Task: estimate the HSE06 result for Hg₂Mg₂STe₃ (space group Pm, No. 6) (remark: doubtful: it includes the strain energy of another functional's geometry).
Answer: enthalpy of mixing ΔH_mix from the R3m end members Mg₄STe₃ and Hg₄STe₃ 6.094 meV per atom